polar Pca2₁ phase of HfO₂ with 6.25 cat.% Al and compensating vacancies on 1.56% of O sites, (111) layer under equibiaxial strain of +1%, one Hf₃₀Al₂O₆₃ special quasi-random cell, domain-wall-free switching through Pbcm with oxygen displaced across the cation layers by LDA (remark: not checked against measurements) => switching barrier 161.9 meV per formula unit, energy of the reversed state relative to the start, with the dopants left in place 17.4 meV per formula unit, spontaneous polarization (half the charge switched along c) 72.0 μC/cm²
amorphous mixed oxide of indium, gallium and zinc in the atomic proportions 4:2:3, O atom (neighbours Ga at 1.86 Å (which has 4 O), Ga at 1.87 Å (4 O), In at 2.18 Å (6 O)), pristine, quenched model 3 by r²SCAN (remark: not checked against measurements; a learned potential made the glass) => initial-state O 1s binding-energy shift (relative to its element's mean in the defect-free film) 0.18 eV
Mn at the Ru(0001)/β-Si₃N₄(0001) coincidence interface, one solute atom per 1.58 nm², with Si₃N₄ strained 2.6% and 2.6% to fit a 25:3 surface-cell match at 30° rotation by PBEsol (remark: not checked against measurements; an idealized interface, with no sites tried inside the Si3N4) => segregation energy from a substitutional site in bulk Ru (negative if bound) (most stable site) -0.36 eV
the reaction MoH2(EtCp)2* + O* → MoH2(cyclo[C(CH2CH2)CHCHCHCH])(EtCp)* + OH* on Mo(110) by optB88-vdW//rev-vdW-DF2 (remark: the same calculation in rev-vdW-DF2 missed its lab check) => activation barrier from the separately adsorbed reactants 2.32 eV
anatase polymorph of TiO₂ with 1 O-site vacancy and substitution of 2 Ti by Nd per 12 formula units, minimum-energy configuration among those examined, symmetry P1, at zero applied stress, ideal anatase axes ordered a ≤ b by PBEsol on r2SCAN+rVV10 geometries (remark: not checked against measurements; the anatase cell is partly reconstructed) => mean Born effective charge of O along a -2.70 e, mean Born effective charge of O along b -2.79 e, mean Born effective charge of O along c -2.54 e
clean Cu(111), reaction [C2F3O2]* + HfCl4 → Cl* + [C2F3O2]HfCl3* at a full inhibitor layer of CF3COOH (bound by CF3COOH → C2O2F3* + ½ H2; 6.1 per nm²), less one molecule per cell,, cell footprint 1.48 nm², gas pressure set to 10 Pa by transition-state theory on rev-vdW-DF2//r2SCAN+rVV10 (remark: not checked against measurements; from a constrained structure, not a true saddle; the product can fall back, so it assumes a further step that takes 1 s; the top may be a constrained point on the way into the layer; with estimated vibrations) => log10 of the net rate per site in s⁻¹, ignoring competing reactions (150 °C) -2.6, log10 of the net rate per site in s⁻¹, ignoring competing reactions (250 °C) -4.4, log10 of the net rate per site in s⁻¹, ignoring competing reactions (350 °C) -5.6
Si_Rh substitutional defect at the coincidence interface between RhAl(110) and O-terminated SiO₂(0001) (α-quartz), one solute atom per 1.25 nm², with SiO₂ strained 0.9% and -1.1% to fit a 10:6 surface-cell match at 0° rotation by RPBE (remark: the same calculation in r2SCAN missed its lab check; an idealized interface, with no sites tried inside the SiO2; the partner has distorted; the conductor would break within itself first; the fracture surfaces are metastable; the bare oxygen-rich face may have a lower form) => Rice-Wang change in the work of separation per solute atom (negative if embrittling) (solute on the RhAl fracture surface) 1.23 eV
InGaZnO₄ (amorphous), In atom (bonded to 5 O; to 6 O without the defect; 2.45 Å from the defect) at an O vacancy (charge 0; the missing O was bonded to 3 In and 1 Ga; nearest metals In at 1.9 Å, In at 2.0 Å, In at 2.5 Å, Ga at 2.5 Å and Ga at 2.9 Å) by r²SCAN (remark: not checked against measurements; a learned potential made the glass; with the core hole its sign may differ) => initial-state In 1s binding-energy shift (relative to its element's mean in the defect-free film) -0.24 eV, initial-state In 1s binding-energy shift (relative to the same atom without the defect) -0.03 eV